According to r²SCAN+rVV10, a regular Hf-O bond near the interface of HfO2 on Ge(001) (1.8 Å into the amorphous HfO2 from interface 1, the upper (001) face of Ge against HfO2, total charge 0, reaction: among the atoms of Hf-O + H2O, a step that breaks Ge-Ge, O-Hf, O-Hf, Hf-O and O-H and forms Ge-O, Hf-O, Hf-O and O-H) (remark: one path at one site in one model; an end point may not be fully relaxed; the path dips below its start; not checked against measurements) has an energy of the initial state relative to the neutral site alone and H2O in the gas of -0.93 eV.

According to HISS, a regular As-As bond near the Al2O3/As-terminated GaAs(001) interface (1.5 Å into the GaAs from interface 2, the lower As-terminated (001) face of GaAs against Al2O3, total charge 0, reaction: As-As + H2O → As-OH + H-As) (remark: one path at one site in one model; the molecule starts bonded to another atom; may include a change elsewhere in the stack; not checked against measurements) has an energy of the initial state relative to the neutral site alone and H2O in the gas of -1.22 eV.